1. Zn2In2O5 in R3m, (11-20) surface, 3.4 Å film: r2SCAN meta-GGA surface energy 0.9 J/m²
2. Hg5Zn3Te8 in P1, Al replacing Zn (Al_Zn) (site 2 of 3), site fraction 1/6: r2SCAN meta-GGA lattice constant a 4.503 Å, lattice constant b 10.21 Å, lattice constant c 12.06 Å, mean distance from the doped site to its 4 nearest neighbours 2.677 Å, change in volume per atom 1.272 %
3. SrMoF6 in P312: r2SCAN-L largest spin moment on one atom 1.706 μB
4. TlF3 (thallium(III) fluoride) in Pnma, (100) face, film thickness 8.8 Å: HSEsol theoretical band gap 2.7 eV
5. Li4Mg2SiGe in Cmm2, neutral Mg vacancy (V_Mg) (site 3 of 3), 32-atom host supercell, chemical potentials taken from the elemental phases: PBEsol+D3 (remark: doubtful: it includes the strain energy of another functional's geometry) defect formation energy 0.6 eV
6. Rb5H3Cl2 in C2/m: PET-OMAD-S (machine-learned potential) volume 30 Å³ per atom
7. NbCo3 in Pmmn: OFR2 density of states within about 0.2 eV of the Fermi level 1.002 states/eV per atom, spin polarisation near the Fermi level -35.61 %, largest spin moment on one atom 0.789 μB
8. Sc2Zr2BiAs in I4mm: DFT-LDA density of states within about 0.4 eV of the Fermi level 0.878 states/eV per atom
9. Y2MnGa3(10-10) slab in P63/mmc, film thickness 14.3 Å: HSEsol net moment 0.6 μB per atom
10. Sn3Ge2S2Se8 in Cm, two-dimensional crystal, 1-layer slab: HSE06+D3 cleavage energy 0.2 J/m²
11. YCu2BiO2Se2 in P4mm, P replacing Se (P_Se) (site 1 of 2), site fraction 1/8: r2SCAN+D3(BJ) (remark: doubtful) net spin moment of the cell 0.333 μB, largest spin moment on one atom 0.062 μB
12. PdAl in P213: MACE-MPA-0 (machine-learned potential) volume 15 Å³ per atom
13. La2PtPd in R-3m, (11-20) surface, 4.2 Å film: GGA-PBEsol surface energy 1.0 J/m²
14. Mn2FeInN in P4/mmm, neutral In vacancy, 30-atom cell, from the pure elements: r2SCAN meta-GGA defect formation energy 1.0 eV
15. FeNiTi2O6 in R3: GGA-PBEsol (remark: doubtful: two programs disagree under PBEsol) extinction coefficient at 193 nm 1.073
16. Y2Sc6O in Fm-3m, Ti substituting for Y, 1 in 8: r2SCAN+D3(BJ) substitution energy 0.2 eV
17. α-B2O3 in P3121, neutral F interstitial, 45-atom cell: r2SCAN meta-GGA net spin moment of the cell 1 μB, largest spin moment on one atom 0.509 μB
18. Ba2Sr2Cu in P4/mmm, neutral native Sr interstitial (Sr_i), 30-atom host supercell: WC (remark: doubtful: the cell, or its vacuum, may be too small for this result) density of states within about 0.4 eV of the Fermi level 1.069 states/eV per atom
19. Sc3PdAg2 in P4/mmm: GGA-PBEsol density of states within about 0.4 eV of the Fermi level 0.899 states/eV per atom
20. six-layer hexagonal barium ruthenate, S replacing O (S_O) (site 2 of 2), site fraction 1/18: r2SCAN meta-GGA substitution energy 3.1 eV
21. CuSiO3 (copper metasilicate) in Pmma, Zn replacing Cu (Zn_Cu), site fraction 1/8: rVV10 (remark: not the ground state) net spin moment of the cell 7 μB, largest spin moment on one atom 0.666 μB
22. Mg2HgZnS4 in P3m1: SG4 mean electron mass 0.17 electron masses
23. RuPtAl4 in R-3m, Hg replacing Al (Hg_Al) (4-fold site), site fraction 1/16: GGA-PBEsol density of states within about 0.4 eV of the Fermi level 0.420 states/eV per atom
24. Hf2TiN in Immm: r2SCAN meta-GGA density of states within about 0.4 eV of the Fermi level 0.559 states/eV per atom